Computed values

## rhodium(111) on top of rock salt-type potassium bromide (110)
r2SCAN+rVV10 results
remark: this method failed a lab check: a work of adhesion's change between two substrates
reversible work per unit area to separate the interface into two free surfaces: 0.63 J/m^2
W<sub>adh</sub> (upper limit 2 × metal surface energy): 0.63 J/m^2
wetting angle θ: 140 deg